At the r2SCAN level, interstitial H in amorphous In-W oxide (In:W = 14:1) (156-atom sample no. 6) (remark: a learned potential made the glass; the activation energy is too high, to judge by measurements on In-Ga-Zn oxides) shows an activation energy for long-range migration out of the deepest trap site, charge +1 of 1.51 eV.

According to r²SCAN on r²SCAN+rVV10 geometries, a C atom (in C4H10AlO; bonded to H, O and 2 C) of the adsorbed product of the step O-H* + AlMe2(OiPr) → O-AlMe(OiPr)* + CH4 on OH-terminated amorphous HfO$_{2}$ (6.7 OH nm⁻²) (adsorption density 0.84 nm⁻²) (remark: one small patch, and a learned potential made the glass; the product may have lower forms) has a Bader charge on C in the ground state of 0.50 e, a final-state Bader charge of C, including the core-hole charge of -0.54 e and a screening electrons gained by the adsorbate with the core hole (Bader count, which overstates charge transfer) of 0.12.

At the r²SCAN+rVV10 level, a 4-atom Nb cluster on Ru(0001), with a full layer of H in fcc hollows (remark: this method missed its lab check; reactions weren't searched for, so a lower one may exist) shows an energy of the surface-bond-breaking configuration relative to the lowest-energy intact configuration of -4.77 eV.

At the r2SCAN level, boron arsenide [F$\bar{4}$3m] (under [100] uniaxial compressive stress) shows a strain energy at 24% compressive strain of 531.3 meV atom⁻¹, a strain energy at 26% compressive strain of 603.2 meV atom⁻¹, a strain energy at 28% compressive strain of 676.4 meV atom⁻¹ and a strain energy at 30% compressive strain of 749.4 meV atom⁻¹.

According to RPBE on rescaled r²SCAN geometries, an added carbon atom in amorphous W$_{4}$N (in one cell, at the most stable site, with nearby atoms W 2.14, W 2.14, W 2.17, W 2.26, W 2.29, W 2.42, W 2.43 Å away, without zero-point energy) (remark: not checked against measurements; a learned potential made the glass) has an E$_{s}$ at the most stable site per atom (diamond reference) of -1.02 eV.

At the PBEsol on r²SCAN geometries level, vacancy-assisted sodium migration in nickel disilicide [Fm$\bar{3}$m] (substituting for Si, as a complex with a vacant Si site) (remark: the same calculation in r2SCAN missed its lab check) shows an activation energy of diffusion at a fixed vacancy concentration of 1.31 eV.

According to harmonic transition-state theory on r²SCAN+rVV10//rev-vdW-DF2, the surface step CH$_{3}$C(O)CHC(CH$_{2}$)O* + O* → CH$_{2}$C(O)CHC(CH$_{2}$)O* + OH* on the (100) face of rhodium (remark: the same calculation in rev-vdW-DF2 missed its lab check on barriers; a lower path, on which other bonds change too, may exist) has a log10 of the site-normalized forward rate constant in s⁻¹ at unit coverages, 200 °C of 3.1, a log10 of the site-normalized forward rate constant in s⁻¹ at unit coverages, 300 °C of 4.8, a log10 of the site-normalized forward rate constant in s⁻¹ at unit coverages, 400 °C of 6.0 and a log10 k$_{b}$ (s⁻¹ per site, unit coverages) at 300 °C of 0.6.

At the r²SCAN+rVV10 level, HNMe2 adsorbed on fluorinated MgO(111), with 13.1 bridging F per nm² (molecularly adsorbed at 1.09 per nm²) shows a surface distortion energy of 0.11 eV, an adsorbate deformation energy of 0.00 eV, an interaction energy between the deformed adsorbate and the deformed surface of -0.44 eV and a nonlocal dispersion contribution to the adsorption energy of -0.21 eV.

According to HSE06, Sc on Hf's site next to a vacancy of O in HfZrO4 [Pc] (on the O site with 2 Hf + 1 Zr neighbours at a mean 2.11 Å, net spin 0 μB at charge +1 and 1 μB at charge 0) (remark: the host also self-traps holes; such barriers missed their lab check, and real ones can be far lower) has a classical hole trapping barrier from configuration-coordinate potential energy curves, defect charge 0 before capture of 2.21 eV and a Marcus barrier height for hole trapping at the defect with charge 0 of 2.01 eV.

According to r2SCAN, Co-site Sn at the Σ11 symmetric tilt grain boundary with (113) boundary plane and [1$\bar{1}$0] tilt axis in fluorite CoSi$_{2}$ (substitutional at the most compressed Co site, one solute per 0.94 nm²) (remark: not checked against measurements) has an E$_{seg}$ relative to a substitutional site in bulk CoSi$_{2}$ (negative if bound) of 1.73 eV.

According to r2SCAN, vacancy-assisted niobium migration in vanadium nitride [P$\bar{6}$m2] (substituting for V, as a complex with a vacant V site) (remark: not checked against measurements; activation energies built on it missed their lab check) has a migration energy in the (001) plane of 2.91 eV, an E$_{m}$ (3D), upper bound of 3.49 eV and a peak energy of the highest impurity–vacancy exchange step, measured from the most strongly bound impurity–vacancy pair of 2.91 eV.

At the HSE06 level, Br$_{\mathrm{O}}$ in bixbyite indium oxide [Ia$\bar{3}$] (total magnetization (μB): 1 for q = +2, 0 for q = +1) shows a mass-weighted lattice relaxation ΔQ between the +2 and +1 charge states of 4.63 amu^½ Å and a largest shift in atomic position between the relaxed +2 and +1 charge states of 0.30 Å.

According to r2SCAN, a Ga atom (bonded to 4 O; to 5 O without the defect; 2.36 Å from the defect) at an O vacancy with one H 3.0 Å away (charge +1; as H on metal; the missing O was bonded to 2 In and 2 Ga; the metals nearest to the vacant site are In at 2.2 Å, Ga at 2.4 Å, Ga at 2.4 Å, In at 2.8 Å and Ga at 3.4 Å) in amorphous In-Ga oxide (In:Ga = 1:1) (remark: such values missed their lab check; a learned potential made the glass) has a ⁷¹Ga quadrupole coupling C_Q (eQV_zz/h) of -17.6 MHz and an EFG asymmetry parameter η of 0.85.

According to r²SCAN on HSE06 geometries, N$_{\mathrm{O}}$-P$_{\mathrm{Si}}$ in hafnium silicate [I4$_{1}$/amd] (charge +1, spin 1/2, about Cs symmetry, nucleus: O with 1 Si at 1.63 Å and 2 Hf at 2.11 to 2.31 Å, 2.8 Å from the atom with the most spin, mean of 2 alike) (remark: in a test radical the isotropic part was over 25% off the all-electron value) has an a$_{iso}$(¹⁷O) of -8.41 MHz and an electron–nuclear dipolar coupling constant T for ¹⁷O (A∥ = A$_{iso}$ + 2T) of -4.83 MHz.

At the r²SCAN ΔSCF level, an O atom (bonded to 3 Hf at 1.98 to 2.17 Å; 3.7 Å from the defect's centre; 4.4 Å into the monoclinic HfO2(010) from the electrode's outer plane) at C on O's site (1.3 Å outside the electrode's outer plane) in a stack of monoclinic HfO2(010) between Pt(111) electrodes (remark: atoms' shifts narrowly missed their lab check; one small model of the interface; atoms move off their sites; the oxide's binding energies are probably too high) shows an O 1s CEBE (zero at E$_{F}$, scale calibrated to one measured line) of 530.18 eV.

According to rev-vdW-DF2, the band of the antisymmetric Si-C stretch of C bonded to four Si (mixed with the Si-Cl stretch of Cl bonded to Si; the lower in wavenumber of 2 such; one mode per cell) at the reacting site after the step SiH2Cl2(g) → SiH2Cl* + Cl* (at the two atoms of one dimer (bare Si and bare C)) on otherwise H-covered Si(001)-2×1 (2.4 nm² cell) (remark: the product may have lower forms) has an ω$_{harm}$ of 571 1/cm.

According to r²SCAN+rVV10, the etch step (*Si)SiCl3 + Cl(g) → *Si• + SiCl4(g) (Cl• breaking the last Si-Si back bond; once the site has reacted with 2 Cl2) on Si0.5Ge0.5(100)-(2×1), with one Cl on each dimer atom (at a site where one Si atom starts bonded to Cl at 2.05, Cl at 2.06, Cl at 2.06, Si at 2.46 Å, 1.22 nm² cell) (remark: not checked against measurements; includes the strain of a crowded layer; one random arrangement of the alloy; without the halogen atom's spin-orbit coupling) has an adsorption energy of the reactant in the initial state, negative when bound of -0.38 eV, an energy of the separated products relative to the separated reactants of -3.96 eV and a reaction energy from the separated reactants to the adsorbed products, before desorption of -4.29 eV.

According to HSE06, Li on Ga's site next to Zn on Ga's site in beta-Ga2O3 [C2/m] (charge 0, spin 1/2, on the Ga site with 4 O at a mean 1.84 Å and the Ga site with 4 O at a mean 1.84 Å, about C1 symmetry, nucleus: Li with 4 O at 1.85 to 2.11 Å, part of the defect, 1.93 Å from the atom with the most spin) has an a$_{iso}$(⁷Li) of -2.89 MHz, a dipolar HFCC A$_{dip}$ of ⁷Li (A∥ = A$_{iso}$ + 2A_dip) of 2.41 MHz, a ⁷Li quadrupolar coupling constant C$_{Q}$ of 0.28 MHz, an EFG asymmetry parameter η of 0.81, an atomic spin population (Voronoi partitioning) of -0.003 electrons and an atomic p spin population ρ$_{p}$ (PAW sphere) of -0.001 electrons.

According to r²SCAN+rVV10, a wurtzite Al$_{0.67}$Sc$_{0.33}$N(0001) capacitor with short-circuited Mo(110) electrodes (8 cation planes thick, ordered alloy with zigzag chains of the rarer cation, bcc Mo strained to fit the film, abrupt single-domain model, with Hf in place of all the outermost cations at its top interface, at the bottom electrode) (remark: this method missed its lab check; includes any change in the interface's bonding) has a switching-induced shift of the electron injection barrier (P away from minus toward the electrode) of -0.54 eV and a λ$_{eff}$ of -0.022 Å.

According to r²SCAN+rVV10, the reaction Y* + 3 F* + 2 HCl(g) → YFCl2(g) + 2 HF(g) at the added Y atom (originally bonded to 6 F) on YF$_{3}$(010) with one added YF$_{3}$ unit (1.66 nm² supercell) (remark: this method missed its lab check on which materials etch) has a ΔE$_{overall}$ per atom removed of 3.53 eV.

At the PBEsol (partly with r²SCAN force constants) + T-matrix level, Br$_{\mathrm{C}}$ in carbon [Fd$\bar{3}$m] (in the q = +1 charge state) (remark: not checked against measurements; from a small supercell, whose images affect the defect strongly; the force constants are rough) shows a frequency of the lowest phonon-scattering resonance, sharp or broad, determined from scattering phase shifts of 6.9 THz.

At the r2SCAN level, a suspended (100)-oriented film, 0.74 nm in thickness, of dinickel silicide [Pnma] (atomic layers: 18, termination: Ni on both faces, as-cut spacing to next Ni layer: 0.63 Å, temperature: 300 K, transport direction: [001]) (remark: not checked against measurements) shows a width-normalized ballistic conductance at ΔE$_{F}$ = -0.2 eV of 4.83 G₀/nm, a width-normalized ballistic conductance at ΔE$_{F}$ = -0.1 eV of 5.13 G₀/nm, a width-normalized ballistic conductance at ΔE$_{F}$ = +0.1 eV of 4.90 G₀/nm and a width-normalized ballistic conductance at ΔE$_{F}$ = +0.2 eV of 4.89 G₀/nm.

At the r²SCAN+rVV10//rev-vdW-DF2 level, the reaction H2* → 2 H* on Si-terminated C54-TiSi2(111) precovered with 17.6 H per nm² (supercell area of 1.36 nm²) (remark: the same calculation in rev-vdW-DF2 missed its lab check on clean surfaces' barriers; the surface itself rearranges; the layer has a lower arrangement that the search missed; the barrier may be too high, as the path starts above the reactants' lowest state; the layer rearranges into a higher form than its reference, and a lower one may exist; the search may have missed a lower arrangement of the layer; may include a further rebuilding of the surface; DFT didn't follow the whole path) shows a forward barrier E$_{a}$,fwd, referenced to the adsorbed reactant of 0.56 eV and a reverse barrier referenced to the products adsorbed separately of 1.09 eV.

According to ωB97M-V with measured sublimation enthalpies and rev-vdW-DF2's formation energy of the solid, the reaction 3 RhCl(PF3)2(g) + 11/4 Si2H6(g) → Rh3Si4(s) + 6 PF3(g) + 3/2 SiCl2(g) + 33/4 H2(g) (remark: this method missed its lab check) has a change in enthalpy on reaction, ΔH, at 298 K of -8.14 eV.